First-principles data

Measurements on AuSn4 (phase not stated) find a formation enthalpy of -9.25 kcal/mol (298.15 K). At the r2SCAN0 level, eta-AuSn4 (Ccce) shows a formation energy of 0.09 eV/atom.

In the lab, TeI4 (phase not stated) shows a formation enthalpy of -41.1 kJ/mol (average from literature data). At the r2SCAN+D4 level, TeI4 (I41/amd) shows a formation energy of -0.13 eV/atom.

According to HSEsol, L12 Pd3Sn (Pm-3m) has a formation energy of -0.68 eV/atom.

According to AM05, europium hexaboride (Pm3̄m) has a formation energy of -0.47 eV/atom.